HSE12 predicts that LaSb (P6₃/mmc) (remark: doubtful: it includes the strain energy of another functional's geometry) has an E − E(Pm3̄m) of -87.30 meV per atom.

optB88-vdW predicts that perovskite KTaO₃ (P4mm symmetry prior to optimization) has an E − E(Pm3̄m) of -0.08 meV per atom, a VRH Poisson's ratio of 0.230, a polycrystalline longitudinal elastic wave velocity vl of 7.304 km s⁻¹, a polycrystalline transverse sound velocity of 4.327 km s⁻¹ and a ΘD (elastic) of 607.7 K. Measurements on it find a Poisson's ratio of 0.27 and a Debye temperature of 594 K (cubic perovskite, from elastic constants).